Calculations on a (100)-oriented surface of YbW4C4 (I4/m) with r2SCAN yield a work function φ of 3.48 eV.
With r2SCAN, we obtain for Ba3AlN3 (P21/c) a bulk modulus K of 64 GPa.
With r2SCAN+rVV10, we obtain for RhH3 (C2/m) a net magnetization of 0.00 μ_B/atom.
Calculations on the (100) surface of Sc3O4 (Fd-3m) with PBEsol yield a work function φ of 2.80 eV.
With r2SCAN, we obtain for Be4B6O12Se (I-43m) a volumetric mass density of 3.30 g/cm^3, an energy above the convex hull of competing phases of -44 meV per atom and a cohesive energy of the solid of 6.47 eV atom⁻¹.
Calculations on AgMg2InTe4 (I-42m) with HSE06 yield a computed Eg^dir of 2.06 eV.
Calculations on antiperovskite K3AuO with r2SCAN yield a formation energy per atom of -0.82 eV atom⁻¹.
With Meep, on r2SCAN+D4, we obtain for Li2LuCu2Te4 (P-3m1) (gap: HSE06) a mask's best-focus shift between two pitches of 5.8 nm and a contrast of the reticle's dense line/space pattern of 96.2 %.
Calculations on RuBe2Si (P4/mmm) with PBEsol yield a ρλ of 14.2 10⁻¹⁶ Ω m², a ρ × λ (best axis) of 11.6 10⁻¹⁶ Ω m², a highest ρλ among the transport axes of 16.0 10⁻¹⁶ Ω m² and a degree of current spin polarization (negative when minority-spin dominated) of 0.00 %.
Calculations on NaCu2AsSe4 (I-42m) with r2SCAN yield a bulk modulus K of 49 GPa.
Calculations on a (111)-oriented surface of Mg5Tl2Ga (I4/mcm) with r2SCAN yield a specific surface energy of 0.62 J/m^2.
Calculations on InGa12AlN14 (P3) with r2SCAN yield a volumetric mass density of 6.02 g/cm^3, an energy above the convex hull of competing phases of 13 meV per atom and a cohesive energy of the solid of 4.50 eV atom⁻¹.
With ensemble Monte Carlo (on r2SCAN's valleys corrected by HSE06), we obtain for AgCuIn2S4 (I-4) (bands: hse06, direction: fastest, kelvin: 300, field: 100, length: 50) an electron peak velocity v_peak of 1.94 10⁷ cm/s, a field strength at which the electron drift velocity rises to 90% of its maximum of 19 kV/cm, a field strength at which the electron drift velocity vd peaks of 27 kV/cm, a drop in electron drift velocity from its peak to its value at twice the peak field of 27 %, an electron drift velocity at 100 kV/cm of 0.93 10⁷ cm/s and an average carrier energy for electrons under a 100 kV/cm applied field of 0.980 eV.
With r2SCAN+rVV10 with the gap of HSE06, with independent particles, we obtain for Pt2ThSe4 (Cc) a 248 nm k value of the film of 1.77 and a film n at 248 nm of 2.42.
With r2SCAN+U, we obtain for Cu5ZnPt2O8 (Immm) an energy above the convex hull of competing phases of 20 meV per atom.
With strained cells' stresses (r2SCAN+rVV10), we obtain for alpha-As2Te3 (C2/m) (temperature: 600, bands: hse06, carriers: electrons, doping: 19) a longitudinal modulus used as AMSET input of 51 GPa.
Calculations on Laves phase KBi2 with r2SCAN yield a shear modulus G of 8 GPa and a Young's modulus (Y) of 23 GPa.
Calculations on AlSnAsO6 (P312) (temperature: 300) with r2SCAN yield a κL,c(300 K) from DFT (r2SCAN) + phonon BTE of 31.54 W/m-K.
Calculations on SnSbP (Pbam) with r2SCAN+rVV10 yield a shear modulus G of 18 GPa and a Young's modulus (Y) of 46 GPa.
With Boltzmann equation in r2SCAN, we obtain for AlAsO4 (Cmmm) (temperature: 300) an average κL at 300 K (BTE, r2SCAN) of 48.98 W/m-K, a lowest directional κL at 300 K (r2SCAN, phonon BTE) of 25.68 W/m-K, a ratio of largest to smallest principal lattice thermal conductivity at 300 K from the phonon Boltzmann equation at the r²SCAN level of 2.69, an average phonon linewidth-to-frequency ratio at 300 K from the Boltzmann transport equation with r2SCAN of 0.78 % and a r2SCAN BTE coherent share of κ_lat at 300 K of 0.70 %.
With r2SCAN+rVV10, we obtain for a (100)-oriented surface of Sr8BiSb3Se2 (C2) (different surface termination) a specific surface energy of 0.66 J/m^2.
Calculations on half-Heusler HfCoBi (F-43m) with r2SCAN yield a formation energy per atom of -0.32 eV atom⁻¹.
With r2SCAN, we obtain for AlGe2Si2As (P3m1) a formation energy per atom of -0.17 eV atom⁻¹.
With r2SCAN+rVV10, we obtain for rock-salt TaC a bulk modulus K of 346 GPa. In experiments on it, the bulk modulus is 330 GPa (298 K, isothermal).